{"compound": "SrIr2Si2", "space_group": "I4/mmm", "method": "HSEsol", "computed energy band gap [eV]": 0.00}
{"compound": "Ga₃BiN₄", "space_group": "Pmm2", "method": "B3LYP", "remark": "doubtful", "computed energy band gap [eV]": 0.53}